Calculated properties

crystal  case  functional  remark  log10(reaction probability per collision from the gas) at 300 °C, site blocking by the layer ignored
reaction Mo((CH3)3CN)2(N(CH3)2)2* → Mo((CH3)3CN)(N(CH3)2)2* + (CH3)3CN* on Mo(321) precovered with 3.0 N(CH3)2 per nm²  1.67 nm² cell  harmonic transition-state theory on RPBE//rev-vdW-DF2  the saddle has no imaginary mode on a rigid slab; any barrier to entering the layer is left out; may be too fast, as any rise to the separated fragments isn't counted  -83.0